First-principles data

r2SCAN+rVV10 gives Sr2YGaTe5 in Cmc2_1 an average Bader volume of Sr of 20.7 Å^3, an average Bader volume of Y of 16.4 Å^3, an average Bader volume of Ga of 17.6 Å^3 and an average Bader volume of Te of 44.3 Å^3.

r2SCAN meta-GGA predicts that GdIrH6 in R-3m has a m*_DOS (electrons) of 6.3 m_e, a CB effective density of states at 300 K of 3.9e+20 per cm³, an E(next same-spin CB) − E(lowest CB) of 0.06 eV, a hole effective mass of 0.45 m_e, a mh* (DOS) of 0.76 m_e and a valence band effective density of states Nv at 300 K of 1.6e+19 per cm³.

r2SCAN meta-GGA gives NdCrB4 in Pbam an average net Bader charge per Nd atom of 1.60 e, an average net Bader charge per Cr atom of 0.91 e and an average net Bader charge per B atom of -0.63 e.

r2SCAN+U gives TiVO4 in C2/m an elastic stiffness constant C46 of -4.7 GPa.